Computed values

1. Ir2NiSi6 (Immm), (100) facet, 7.8 Å thick: RPBE electronic density of states near the Fermi level (within about 0.2 eV) 0.378 states/eV per atom
2. Ti2Ag (I4/mmm), (001) facet, 5.9 Å thick: DFT-PBE electronic density of states near the Fermi level (within about 0.2 eV) 2.322 states/eV per atom
3. SrAl4 (I4/mmm): DFT-PBE electronic density of states near the Fermi level (within about 0.2 eV) 0.254 states/eV per atom
4. Ni3Si (Pm-3m), (111) surface, 10.0 Å film: DFT-PBEsol electronic density of states near the Fermi level (within about 0.2 eV) 0.939 states/eV per atom
5. W6Mo (C2/m), (110) surface, 4.3 Å film: DFT-PBEsol electronic density of states near the Fermi level (within about 0.2 eV) 0.963 states/eV per atom
6. Ni2GeSi (Pmc21), (010) surface, 11.2 Å film: DFT-PBEsol electronic density of states near the Fermi level (within about 0.2 eV) 0.499 states/eV per atom
7. CsC8 (P6/mmm): PW91 electronic density of states near the Fermi level (within about 0.2 eV) 0.221 states/eV per atom
8. HfTaPtSe6 (Cm): PBE+D3(BJ) (remark: doubtful) electronic density of states near the Fermi level (within about 0.2 eV) 0.417 states/eV per atom
9. Hf2TaS5Se (Cm), atomically thin sheet, 1 layer thick: DFT (r2SCAN) electronic density of states near the Fermi level (within about 0.2 eV) 0.287 states/eV per atom
10. WGe2 (I4/mmm), (110) facet, 7.0 Å thick: DFT (LDA) electronic density of states near the Fermi level (within about 0.2 eV) 0.640 states/eV per atom
11. BeFeNiSi (F-43m): DFT-PBEsol electronic density of states near the Fermi level (within about 0.2 eV) 0.492 states/eV per atom, mean Fermi velocity ⟨v_F⟩ 2.970 10⁵ m/s, VRH shear modulus G 118.0 GPa, VRH Young's modulus 302.8 GPa, single-crystal elastic constant C11 331.4 GPa, single-crystal elastic constant C12 183.2 GPa
12. ZrN, slab model of the (10-10) surface, approximately 8 Å thick: r2SCAN+rVV10 electronic density of states near the Fermi level (within about 0.2 eV) 0.360 states/eV per atom